Simulation summary

crystal; symmetry; method; Drude plasma energy ħΩ_p [eV]; Fermi velocity vF (rms) [×10⁵ m/s]; resistivity–mean free path product (ρλ) [×10⁻¹⁶ Ω m²]; minimum plasma frequency [eV]; largest intraband plasma frequency [eV]; resistivity × MFP along the best axis [×10⁻¹⁶ Ω m²]
FeRhSe2; P-4m2; r2SCAN+rVV10; 2.21; 3.19; 33.8; 0.67; 2.67; 23.7